Simulation summary

r2SCAN+rVV10 gives Cr1 Se6 V2 [C2/m] an E_exf per unit area of 21.4 meV/Å², an energy cost per atom of exfoliating a layer of 70 meV/atom, an exfoliation energy relative to a lower-energy bulk stacking of 21.7 meV/Å², a density of states D(E_F) of the free-standing layer of 0.30 per eV per atom and a work function of the layer of 5.69 eV.

hybrid DFT (HSE06) gives F on O's site in Ag2ScInO4 [P-3m1] (site 2d at 1/3 2/3 0.08) a (+1/0) CTL above the VBM of 2.13 eV and a donor ionization energy (+1/0) of 0.05 eV.

r2SCAN+rVV10 with HSE06 band edges gives Se_{As} in As3 Ca4 [Pbam] (8i position, fractional coordinates 0.16, 0.18, 0.23) (remark: further charges may be stable) a number of unpaired electrons in the +1 charge state of 0.00 and a number of unpaired electrons in the 0 charge state of 1.

DFT (r2SCAN) predicts that the (11-1) Ga1 O4 Ru1 surface [P21/c] (terminated by O over GaRuO2) has a directionally averaged tensile surface stress of 1.4 N/m.

DFT (r2SCAN) gives the (101) Sr1 Zn11 surface [I41/amd] (terminated by 2 Zn over Zn) a work function of 3.98 eV.

hybrid DFT (HSE06) gives Pb_{Bi} in Bi4 O11 V2 [P-1] (2i position, fractional coordinates 0.26, 0.09, 0.35) a (+1/-1) CTL above the VBM of 1.14 eV and a (+1/-1) CTL below the CBM of 2.16 eV.

DFT (r2SCAN) predicts that the (010) Al1 B2 Cr2 surface [Cmmm] (terminated by Cr over B) has a work function of 4.04 eV.

DFT (r2SCAN) predicts that the (001) surface of Ni4FeS4 [I-42m] (ending in 1.5 Ni (out of 2 Ni) over 2 S) has a work function of 4.54 eV.

hybrid DFT (HSE06) predicts that N_{S} in Ge3 S2 Se1 [P21/m] (site multiplicity 2, Wyckoff letter e, coordinates 0.95 0.25 0.61) has an acceptor ionization energy (0/-1) of 0.02 eV and a (0/-1) CTL below the CBM of 0.88 eV.

DFT (r2SCAN) predicts that the (11-20) Ca3 In3 Ir1 Sn2 surface [P-62m] (terminated by half a layer of In over 2 Ca) has a work function of 2.58 eV.

DFT (r2SCAN) gives the (100) lanthanum orthoantimonate surface [P21/c] (terminated by O over La, from the bulk band edges) an ionization energy of 5.82 eV.

hybrid DFT (HSE06) gives the (110) surface of AgMnSnS4 [Imma] (ending in half a plane of Ag over S, from the bulk band edges) a conduction band minimum below the vacuum level of 5.61 eV.

r2SCAN+rVV10 with HSE06 band edges gives Te_{I} in thulium oxyiodide [P4/nmm] (under the most favorable growth conditions for the defect) a formation energy with the Fermi level at midgap of 0.51 eV.

DFT (r2SCAN) gives grossite (CA2) a formation energy relative to the convex hull of 52 meV/atom, a cohesive energy of 6.30 eV/atom and a calculated density of 2.91 g/cm^3. When it is measured, the density is 2.91 g/cm³ (293 K).

r2SCAN+rVV10 predicts that the (101) surface of NpCl4 [I41/amd] (ending in Cl over Cl and 2 Cl, from the bulk band edges) has an ionization energy of 7.61 eV.

r2SCAN with HSE06 band edges gives Y on La's site in hexagonal La2O3 [P-3m1] (in the growth that favours it most) (remark: further charges may be stable) a formation energy with the Fermi level at midgap of 0.40 eV.

r2SCAN+rVV10 with HSE06 band edges predicts that Vac_{Al} in Al1 Sb1 Te1 Zn1 [R3m] (remark: further charges may be stable) has a zero-phonon line energy E_ZPL for capture of a hole by the defect with charge -3 of 1.30 eV, a Franck–Condon shift for hole capture at charge -3 of 0.17 eV, an average phonon energy for hole capture in charge state -3 of 22 meV, a lower bound on the Huang–Rhys factor S for hole capture in charge state -3 of 7.7, a classical activation barrier to radiationless hole capture at a centre of charge -3 of 1.87 eV and an emission maximum assuming radiative hole capture by a center of charge -3 of 1.13 eV.

r2SCAN with HSE06 band edges predicts that Zr_{Lu} in zircon-type lutetium orthovanadate (remark: further charges may be stable) has a number of unpaired electrons in the +1 charge state of 0.00 and a number of unpaired electrons in the 0 charge state of 1.

r2SCAN with HSE06 band edges predicts that Li_{Mg} in wurtz-stannite Cu2MgSiSe4 (under the most favorable growth conditions for the defect) has a formation energy with the Fermi level at midgap of -0.31 eV.

DFT (r2SCAN) predicts that the (111) trinickel silicide surface [Pm-3m] (terminated by Ni3Si over Ni3Si) has a work function of 5.08 eV.

hybrid DFT (HSE06) gives the (112) Mo2 O8 Pr1 Tl1 surface [P4/nnc] (terminated by O over O, from the bulk band edges) (remark: 4f levels left out) a conduction band minimum below the vacuum level of 3.09 eV.

DFT (r2SCAN) gives the (110) tetragonal AIS surface (terminated by AgInS2 over AgInS2) a specific surface energy of 0.45 J/m².

DFT (r2SCAN) predicts that the (101) surface of HfTaMn2 [P4/mmm] (ending in half a plane of Ta over Mn) has an outward shift δz of outer Ta atoms with respect to mid-slab of -0.21 Å.

r2SCAN with HSE06 band edges predicts that F_{Se} in Al3 As2 Cu1 Se2 [P-4m2] (under the most favorable growth conditions for the defect) has a formation energy (charge +1, Fermi level at VBM) of 1.37 eV and a formation energy (charge -1, Fermi level at VBM) of 4.10 eV.

DFT (r2SCAN) predicts that the (10-10) Mg2 O3 Zn1 surface [P-3m1] (terminated by O (out of MgO) over Mg (out of MgO) and ZnO, from the bulk band edges) has an ionization energy of 7.97 eV.

r2SCAN with HSE06 band edges gives Vac_{S} in Cu2 Ge1 S4 Sr1 [P3221] (growth environment most conducive to this defect, lattice site 6c (0.04, 0.53, 0.95)) (remark: further charges may be stable) a formation energy (charge +2, Fermi level at VBM) of 1.90 eV, a formation energy (charge +1, Fermi level at VBM) of 1.44 eV and a formation energy (charge 0, Fermi level at VBM) of 1.24 eV.

hybrid DFT (HSE06) gives the (Au_{Si} + C_{i}) complex in silicon (remark: Au_Si–C_i(+1) can rearrange into a lower defect; Au_Si–C_i can rearrange into a lower defect) a binding energy E_b for E_F at the VBM (isolated defects minus complex) of 1.11 eV.

hybrid DFT (HSE06) gives N on O's site next to interstitial H in wurtzite ZnO [P63mc] a binding energy E_b for E_F at midgap (isolated defects minus complex) of 1.38 eV, a binding energy E_b for E_F at the CBM (isolated defects minus complex) of 1.50 eV and a binding energy E_b for neutral defects (isolated defects minus complex) of 2.64 eV.

r2SCAN with HSE06 band edges gives Mg_{Lu} in sodium lutetium sulfide [R-3m] (under the most favorable growth conditions for the defect) a formation energy (charge +1, Fermi level at VBM) of 0.78 eV, a formation energy (charge 0, Fermi level at VBM) of 0.98 eV and a formation energy (charge -1, Fermi level at VBM) of 1.39 eV.

DD-RSH-CAM gives Li_{i} in palladium thiophosphate [P-3m1] (remark: further charges may be stable) a (+1/0) CTL above the VBM of 2.30 eV and a donor ionization energy (+1/0) of 0.95 eV.

r2SCAN+rVV10 gives the (11-20) ordered Mg0.2Cd0.8S surface [R3m] (terminated by MgCd4S5 over MgCd4S5) a specific surface energy of 0.62 J/m².

DFT (r2SCAN) gives the (110) magnesium silicon phosphide surface [Pna21] (terminated by MgP over Mg, from the bulk band edges) an ionization energy of 5.43 eV.